DFT results

CsSrCO3F (P-6m2, no. 187)
functional: r2SCAN+D3(BJ)-ATM
lowest optical phonon at the zone centre (negative if imaginary): 91.58 cm⁻¹
mean electronic relative permittivity: 2.456
long-wavelength refractive index (mean over directions): 1.567
birefringence (extraordinary less ordinary index): -0.098

In2AlPSb2 (Cm), at 4 GPa
functional: DFT (r2SCAN)
lowest optical phonon at the zone centre (negative if imaginary): 45.65 cm⁻¹

Ca2PtO4 (Cmmm, no. 65)
functional: SevenNet-l3i5 (machine-learned potential)
lowest optical phonon at the zone centre (negative if imaginary): 124.0 cm⁻¹

HgZn2S3 (R3m, no. 160)
functional: Stillinger-Weber (force field)
lowest optical phonon at the zone centre (negative if imaginary): 56.26 cm⁻¹

PdAu2Zn (I-4m2, no. 119), with the lattice vectors of NiAu2Zn
functional: DFT (PBEsol)
lowest optical phonon at the zone centre (negative if imaginary): 117.2 cm⁻¹

BaGa3In (I4mm, no. 107), with the lattice vectors of BaGa3Al
functional: PET-OMAD-S (machine-learned potential)
lowest optical phonon at the zone centre (negative if imaginary): 18.16 cm⁻¹

InAlTe2 (I4/mcm, no. 140)
functional: DFT (PBEsol)
lowest optical phonon at the zone centre (negative if imaginary): -30.43 cm⁻¹

LaNi2As2 (I4/mmm), +1.5% biaxial strain in the (001) plane
functional: DFT (r2SCAN)
lowest optical phonon at the zone centre (negative if imaginary): -38.13 cm⁻¹

TiMoS3Te (P3m1, no. 156)
functional: rVV10
lowest optical phonon at the zone centre (negative if imaginary): 28.82 cm⁻¹

YCu2Al3 (P6/mmm)
functional: hybrid DFT (HSE06)
lowest optical phonon at the zone centre (negative if imaginary): 124.9 cm⁻¹

CrB-type TaB, +1.5% [001] uniaxial strain
functional: hybrid DFT (HSE06)
lowest optical phonon at the zone centre (negative if imaginary): 165.3 cm⁻¹

Cu4ZrS4 (I-42m, no. 121)
functional: DFT (PBEsol)
lowest optical phonon at the zone centre (negative if imaginary): 65.19 cm⁻¹
mean electronic relative permittivity: 9.234
long-wavelength refractive index (mean over directions): 3.039

stannite Cu2HgSnSe4, +0.5% [110] uniaxial strain
functional: SevenNet-l3i5+D3(BJ) (machine-learned potential)
lowest optical phonon at the zone centre (negative if imaginary): 28.60 cm⁻¹

BaMgSiSn2 (I-4m2)
functional: DFT (PBEsol)
lowest optical phonon at the zone centre (negative if imaginary): 27.12 cm⁻¹

B19 TiPt (Pmma), +3.38% shear strain between [100] and [010]
functional: DFT (PBEsol)
lowest optical phonon at the zone centre (negative if imaginary): 70.84 cm⁻¹

CaBiO2I (I4mm, no. 107)
functional: MACE-MPA-0 (machine-learned potential)
lowest optical phonon at the zone centre (negative if imaginary): 39.82 cm⁻¹